[r²SCAN] Sn1 Ta3 V8 in P3m1, trigonal: ρλ along the worst axis = 42.0 ×10⁻¹⁶ Ω m²
[r²SCAN] N2 Rh1 Ti4 in Cmcm, orthorhombic: ρλ along the worst axis = 38.3 ×10⁻¹⁶ Ω m²
[r²SCAN] As3 Co6 Mg1 P1 in Amm2, orthorhombic: ρλ along the worst axis = 302 ×10⁻¹⁶ Ω m²
[r²SCAN] B2 C1 Cu2 N1 Y2 in P4mm, tetragonal: ρλ along the worst axis = 34.1 ×10⁻¹⁶ Ω m²
[r²SCAN] Dy1 Ni1 P1 in P63/mmc, hexagonal: ρλ along the worst axis = 19.3 ×10⁻¹⁶ Ω m²
[r²SCAN] N1 O1 Ti3 in R3c, rhombohedral: ρλ along the worst axis = 15.8 ×10⁻¹⁶ Ω m²
[r²SCAN] Mn2 N1 Ni1 Pt1 in P4/mmm, tetragonal: ρλ along the worst axis = 22.4 ×10⁻¹⁶ Ω m²
[r²SCAN] Cr1 Ru3 Si2 in P4/mmm, tetragonal: ρλ along the worst axis = 42.5 ×10⁻¹⁶ Ω m²